First-principles data

- Y4AuZn in P4/mmm, no. 123: DFT-HSE06 density of states within about 0.2 eV of the Fermi level 0.789 states/eV per atom, shear modulus (Hill average) 35.64 GPa, Young's modulus (Hill average) 88.26 GPa, elastic constant C11 105.5 GPa, elastic constant C12 31.47 GPa, elastic constant C13 35.81 GPa
- Ti6IrBi in Pm-3, no. 200, +1.5% isotropic strain within the (001) plane: DFT-HSE06 calculated band gap 0.00 eV